First-principles data

La₂₁Mn₈C₁₂Sb₇ (No. 225) was studied in r2SCAN, where its ε′(633 nm) equals 5.9 and its imaginary permittivity ε″ at 633 nm equals 11.

Within r2SCAN, Sr2Au3Zn4Al (P-4m2) is found to have an ε′(633 nm) of -14 and an imaginary permittivity ε″ at 633 nm of 17.

Mg₆Si₂N (No. 225) was studied in r2SCAN, where its ε′(633 nm) equals 22 and its imaginary permittivity ε″ at 633 nm equals 32.

Within r2SCAN, HfZr₅Al₃ (No. 193) is found to have an ε′(633 nm) of 7.4 and an imaginary permittivity ε″ at 633 nm of 20.

Hf₂CN (No. 123) was studied in r2SCAN, where its ε′(633 nm) equals -4.1 and its imaginary permittivity ε″ at 633 nm equals 3.9.

Within r2SCAN, CaLa₃Pt₂ (No. 26) is found to have an ε′(633 nm) of -6.9 and an imaginary permittivity ε″ at 633 nm of 15.

Within r2SCAN, BaAg₂P₄ (No. 70) is found to have an ε′(633 nm) of 12 and an imaginary permittivity ε″ at 633 nm of 5.8.

Within r2SCAN, Ti₂NiAs (No. 11) is found to have an ε′(633 nm) of 6.5 and an imaginary permittivity ε″ at 633 nm of 20.

Within r2SCAN, Sc₃Zr₅N₈ (No. 166) is found to have an ε′(633 nm) of -7.3 and an imaginary permittivity ε″ at 633 nm of 1.2.

Within r2SCAN, Ti₄V₂Si₃C₃ (No. 15) is found to have an ε′(633 nm) of 4.8 and an imaginary permittivity ε″ at 633 nm of 16.

Within r2SCAN, InGa (No. 12) is found to have an ε′(633 nm) of -33 and an imaginary permittivity ε″ at 633 nm of 33.

Within r2SCAN, FeCo (No. 74) is found to have an ε′(633 nm) of -0.72 and an imaginary permittivity ε″ at 633 nm of 16.

BaCaCu₂Zn₂ (No. 164) was studied in r2SCAN, where its ε′(633 nm) equals -9.6 and its imaginary permittivity ε″ at 633 nm equals 12.

Within r2SCAN, Ta₅Ga₂Ge (No. 140) is found to have an ε′(633 nm) of 6.7 and an imaginary permittivity ε″ at 633 nm of 23.

Within r2SCAN, FeRh₈ (No. 139) is found to have an ε′(633 nm) of -36 and an imaginary permittivity ε″ at 633 nm of 34.

Hf2NiSi (P21/m) was studied in r2SCAN, where its ε′(633 nm) equals -3.2 and its imaginary permittivity ε″ at 633 nm equals 14.

HfAuZn (P-6m2) was studied in r2SCAN, where its ε′(633 nm) equals -2.7 and its imaginary permittivity ε″ at 633 nm equals 19.

Hf3Nb2Sn3 (P63/mcm) was studied in r2SCAN, where its ε′(633 nm) equals 4.3 and its imaginary permittivity ε″ at 633 nm equals 26.

BaPtSnSi₂ (No. 107) was studied in r2SCAN, where its ε′(633 nm) equals 4.9 and its imaginary permittivity ε″ at 633 nm equals 16.

MoCrCoIr (No. 47) was studied in r2SCAN, where its ε′(633 nm) equals 2.6 and its imaginary permittivity ε″ at 633 nm equals 43.

Within r2SCAN, TaNb₄W₄ (No. 139) is found to have an ε′(633 nm) of -1.7 and an imaginary permittivity ε″ at 633 nm of 24.

Y4AuC2S (P-6m2) was studied in r2SCAN, where its ε′(633 nm) equals 13 and its imaginary permittivity ε″ at 633 nm equals 11.

Within r2SCAN, Ca₃Ga₃Si₂ (No. 63) is found to have an ε′(633 nm) of 7.1 and an imaginary permittivity ε″ at 633 nm of 15.

Tb3Ru2Ge3 (Cmcm) was studied in r2SCAN, where its ε′(633 nm) equals 4.1 and its imaginary permittivity ε″ at 633 nm equals 15.